We ran DFT-r2SCAN on the 193Ir Mössbauer spectrum of NiIrSi (Pnma) and found that its isomer shift against Ir metal (Ir) is -0.14 mm/s. When Ir-193 Moessbauer spectrometry of Ir1 O6 Pd1 Sb1 (P-31c, #163) is calculated with DFT-r2SCAN, the isomer shift against Ir metal (Ir) is -0.32 mm/s. When the 193Ir Mössbauer spectrum of CaScIrO6 (P-31c) is calculated with DFT-r2SCAN, the isomer shift against Ir metal (Ir) is 1.59 mm/s. We ran DFT-r2SCAN on Ir-193 Moessbauer spectrometry of Ga2 Ir1 La1 Rh1 (P4/nmm, #129) and found that its isomer shift against Ir metal (Ir) is 1.05 mm/s.